Within PBEsol (partly with r²SCAN force constants) + T-matrix and Boltzmann transport, a Sc<sub>C</sub> center in 3C-silicon carbide (q = +3, Sc displaced from the lattice site on relaxation, similar to a vacancy–interstitial complex, without phonon–carrier scattering) (remark: the same calculation in r2SCAN missed its lab check on dopants that give free carriers; the defect's scattering is probably a little low; from a small supercell, whose images affect the defect strongly) is found to have a κ<sub>lat</sub>(300 K) at a defect concentration of 1×10¹⁷ cm⁻³ of 480 W m-1 K-1, a lattice component of the thermal conductivity at room temperature with 1 × 10¹⁸ defects per cm³ of 459 W m-1 K-1, a κ<sub>L</sub> at room temperature with 1 × 10¹⁹ defects/cm³ of 345 W m-1 K-1 and a lattice thermal conductivity at room temperature for a defect concentration of 1 × 10²⁰ cm⁻³ of 146 W m-1 K-1. Within HSE06 (partly with r²SCAN force constants) + T-matrix and Boltzmann transport, an Au<sub>Mg</sub> center in magnesium oxide (defect charge +1, spin moment 2 μ<sub>B</sub>, concentration 1·10²⁰ cm⁻³, neglecting scattering by free electrons and holes) (remark: the same calculation in r2SCAN missed its lab check on dopants that give free carriers; the defect's scattering is probably a little low; leaves out scattering by the defect's spin or reorientation) is found to have a lattice thermal conductivity (T = 300 K, boundary mean free path Λ<sub>b</sub> = 20 nm) of 16.6 W m-1 K-1, a lattice thermal conductivity (T = 300 K, boundary mean free path Λ<sub>b</sub> = 100 nm) of 24.8 W m-1 K-1 and a lattice thermal conductivity (T = 300 K, boundary mean free path Λ<sub>b</sub> = 1000 nm) of 31.1 W m-1 K-1. Na on C's site in C in Fd-3m (charge +1, 2 unpaired electrons, no free-carrier scattering, 1e20 defects/cm³) was studied in HSE06 (partly with r²SCAN force constants) + T-matrix and Boltzmann transport (remark: the same calculation in r2SCAN missed its lab check on dopants that give free carriers; leaves out scattering by the defect's spin or reorientation; rough, as its spin state depends on the k-points), where its lattice thermal conductivity κ<sub>L</sub> at room temperature in the mass-only approximation for defect scattering equals 1460 W m-1 K-1 and its κ<sub>L</sub> (300 K, defect IFC perturbation only) equals 638 W m-1 K-1. Within HSE06 (partly with r²SCAN force constants) + T-matrix and Boltzmann transport, a H<sub>O</sub> center in m-hafnium oxide (threefold-coordinated O site, +1 charge state, free-carrier scattering neglected, defect concentration 1×10²⁰ cm⁻³, directionally averaged) (remark: the same calculation in r2SCAN missed its lab check on dopants that give free carriers; the defect's scattering is probably a little low; the host's anharmonic force constants fit less well than usual) is found to have a lattice thermal conductivity (T = 300 K, boundary mean free path Λ<sub>b</sub> = 20 nm) of 5.08 W m-1 K-1, a lattice thermal conductivity (T = 300 K, boundary mean free path Λ<sub>b</sub> = 100 nm) of 7.80 W m-1 K-1 and a lattice thermal conductivity (T = 300 K, boundary mean free path Λ<sub>b</sub> = 1000 nm) of 10.8 W m-1 K-1. Within r²SCAN + T-matrix and Boltzmann transport, V_O in α-alumina in R-3c (defects of charge +2, no scattering by free electrons or holes, mean over crystal directions) (remark: this method missed its lab check on dopants that give free carriers; the defect's scattering is probably a little low; a lower structure may have been missed; this charge state may not be the stable one) is found to have a κ<sub>lat</sub>(300 K) at a defect concentration of 1×10¹⁷ cm⁻³ of 39.5 W m-1 K-1, a lattice component of the thermal conductivity at room temperature with 1 × 10¹⁸ defects per cm³ of 39.4 W m-1 K-1, a κ<sub>L</sub> at room temperature with 1 × 10¹⁹ defects/cm³ of 38.6 W m-1 K-1, a lattice thermal conductivity at room temperature for a defect concentration of 1 × 10²⁰ cm⁻³ of 32.7 W m-1 K-1 and a κ<sub>L</sub> at room temperature with 1 × 10²¹ defects/cm³ of 17.7 W m-1 K-1. A vacancy on O's site in beta-Ga2O3 in C2/m (fourfold O site, neutral, 1e20 defects/cm³, axes b < c < a) was studied in PBEsol (partly with r²SCAN force constants) + T-matrix and Boltzmann transport (remark: the same calculation in r2SCAN missed its lab check; a lower structure may have been missed; this charge state may not be the stable one), where its a-axis phonon thermal conductivity at room temperature equals 10.4 W m-1 K-1, its κ<sub>ph</sub> (∥ b, T = 300 K) equals 17.2 W m-1 K-1 and its κ<sub>ph</sub> (⊥ ab, T = 300 K) equals 14.0 W m-1 K-1. Within HSE06 (partly with r²SCAN force constants) + T-matrix and Boltzmann transport, an Au<sub>Zn</sub> center in zinc oxide (defect charge -1, Au in a relaxed off-site position, scattering by free carriers excluded, 1e20 defects per cm³, mean over crystal directions) (remark: the same calculation in r2SCAN missed its lab check on dopants that give free carriers; the defect's scattering is probably a little low) is found to have a lattice thermal conductivity (T = 300 K, boundary mean free path Λ<sub>b</sub> = 20 nm) of 8.37 W m-1 K-1, a lattice thermal conductivity (T = 300 K, boundary mean free path Λ<sub>b</sub> = 100 nm) of 13.4 W m-1 K-1 and a lattice thermal conductivity (T = 300 K, boundary mean free path Λ<sub>b</sub> = 1000 nm) of 18.5 W m-1 K-1. A Cr<sub>B</sub> center in c-boron phosphide (charge-neutral, N↑ − N↓ = 3) was studied in r²SCAN + T-matrix and Boltzmann transport (remark: this method missed its lab check; leaves out scattering by the defect's spin or reorientation; rough, as its electronic state depends on the k-points), where its κ<sub>lat</sub>(300 K) at a defect concentration of 1×10¹⁷ cm⁻³ equals 465 W m-1 K-1, its lattice component of the thermal conductivity at room temperature with 1 × 10¹⁸ defects per cm³ equals 422 W m-1 K-1, its κ<sub>L</sub> at room temperature with 1 × 10¹⁹ defects/cm³ equals 270 W m-1 K-1 and its lattice thermal conductivity at room temperature for a defect concentration of 1 × 10²⁰ cm⁻³ equals 92.8 W m-1 K-1. Within PBEsol (partly with r²SCAN force constants) + T-matrix and Boltzmann transport, a Sb<sub>Zn</sub> center in rhombohedral indium gallium zinc oxide in R3m (orientationally averaged, ordered configuration, 1×10²⁰ cm⁻³ defects in the +3 charge state, without scattering by free carriers) (remark: the same calculation in r2SCAN missed its lab check on dopants that give free carriers; the defect's scattering is probably a little low; the real, disordered material conducts heat much less well) is found to have a lattice thermal conductivity (T = 300 K, boundary mean free path Λ<sub>b</sub> = 20 nm) of 4.37 W m-1 K-1, a lattice thermal conductivity (T = 300 K, boundary mean free path Λ<sub>b</sub> = 100 nm) of 7.08 W m-1 K-1 and a lattice thermal conductivity (T = 300 K, boundary mean free path Λ<sub>b</sub> = 1000 nm) of 11.7 W m-1 K-1. Within HSE06 (partly with r²SCAN force constants) + T-matrix and Boltzmann transport, a Pt<sub>Si</sub> center in beta-silicon nitride (defect charge -4, Pt in a relaxed off-site position, scattering by free carriers excluded, 1e20 defects per cm³, mean over crystal directions) (remark: the same calculation in r2SCAN missed its lab check on dopants that give free carriers; this method makes the pure crystal's conductivity far too high) is found to have a lattice thermal conductivity κ<sub>L</sub> at room temperature in the mass-only approximation for defect scattering of 66.6 W m-1 K-1. Hf on Ga's site in wurtzite GaN in P63mc (charge +1, no free-carrier scattering, 1e20 defects/cm³, averaged over directions) was studied in HSE06 (partly with r²SCAN force constants) + T-matrix and Boltzmann transport (remark: the same calculation in r2SCAN missed its lab check on dopants that give free carriers; the defect's scattering is probably a little low; from a small supercell, whose images affect the defect strongly), where its lattice thermal conductivity (T = 300 K, boundary mean free path Λ<sub>b</sub> = 20 nm) equals 16.9 W m-1 K-1, its lattice thermal conductivity (T = 300 K, boundary mean free path Λ<sub>b</sub> = 100 nm) equals 36.3 W m-1 K-1 and its lattice thermal conductivity (T = 300 K, boundary mean free path Λ<sub>b</sub> = 1000 nm) equals 62.7 W m-1 K-1. A Mo<sub>In</sub> center in cubic indium oxide (In(C2) site, q = +3, without phonon-carrier scattering, n<sub>def</sub> = 1e20 cm⁻³) was studied in PBEsol (partly with r²SCAN force constants) + T-matrix and Boltzmann transport (remark: the same calculation in r2SCAN missed its lab check on dopants that give free carriers; the defect's scattering is probably a little low), where its lattice thermal conductivity (T = 300 K, boundary mean free path Λ<sub>b</sub> = 20 nm) equals 3.04 W m-1 K-1, its lattice thermal conductivity (T = 300 K, boundary mean free path Λ<sub>b</sub> = 100 nm) equals 4.83 W m-1 K-1 and its lattice thermal conductivity (T = 300 K, boundary mean free path Λ<sub>b</sub> = 1000 nm) equals 8.07 W m-1 K-1. Within PBEsol (partly with r²SCAN force constants) + Boltzmann transport (3- and 4-phonon and isotope scattering), silicon (remark: only informally compared with measurements) is found to have a lattice thermal conductivity (T = 300 K, boundary mean free path Λ<sub>b</sub> = 20 nm) of 15.2 W m-1 K-1, a lattice thermal conductivity (T = 300 K, boundary mean free path Λ<sub>b</sub> = 100 nm) of 36.1 W m-1 K-1 and a lattice thermal conductivity (T = 300 K, boundary mean free path Λ<sub>b</sub> = 1000 nm) of 72.9 W m-1 K-1. Within PBEsol (partly with r²SCAN force constants) + T-matrix and Boltzmann transport, a Si<sub>Al</sub> center in aluminum nitride ([defect] = 1×10²⁰ cm⁻³, q = +1, ignoring scattering from mobile carriers) (remark: the same calculation in r2SCAN missed its lab check on dopants that give free carriers; the defect's scattering is probably a little low) is found to have a κ<sub>L</sub> (⊥ c, 300 K) of 285 W m-1 K-1 and a κ<sub>L</sub> ∥ c at room temperature of 260 W m-1 K-1. Within PBEsol (partly with r²SCAN force constants) + T-matrix and Boltzmann transport, a P<sub>As</sub> center in cubic boron arsenide in F-43m (charge-neutral) (remark: the same calculation in r2SCAN missed its lab check) is found to have a κ<sub>lat</sub>(300 K) at a defect concentration of 1×10¹⁷ cm⁻³ of 1240 W m-1 K-1, a lattice component of the thermal conductivity at room temperature with 1 × 10¹⁸ defects per cm³ of 1150 W m-1 K-1, a κ<sub>L</sub> at room temperature with 1 × 10¹⁹ defects/cm³ of 720 W m-1 K-1, a lattice thermal conductivity at room temperature for a defect concentration of 1 × 10²⁰ cm⁻³ of 254 W m-1 K-1 and a κ<sub>L</sub> at room temperature with 1 × 10²¹ defects/cm³ of 95.5 W m-1 K-1. A Zn<sub>i</sub> center in zinc-blende GeSi (ordered structure, neutral charge state) was studied in HSE06 (partly with r²SCAN force constants) + T-matrix and Boltzmann transport (remark: the same calculation in r2SCAN missed its lab check; from a small supercell, whose images affect the defect strongly; the real, disordered material conducts heat much less well), where its κ<sub>lat</sub>(300 K) at a defect concentration of 1×10¹⁷ cm⁻³ equals 132 W m-1 K-1, its lattice component of the thermal conductivity at room temperature with 1 × 10¹⁸ defects per cm³ equals 127 W m-1 K-1, its κ<sub>L</sub> at room temperature with 1 × 10¹⁹ defects/cm³ equals 99.8 W m-1 K-1, its lattice thermal conductivity at room temperature for a defect concentration of 1 × 10²⁰ cm⁻³ equals 51.8 W m-1 K-1 and its κ<sub>L</sub> at room temperature with 1 × 10²¹ defects/cm³ equals 20.1 W m-1 K-1.